Computed values

crystal  space group  functional  bulk elastic modulus [GPa]
rhombohedral Fe$_3$CrSi$_4$  R3, #146  PET-OMat-S (machine-learned potential)  193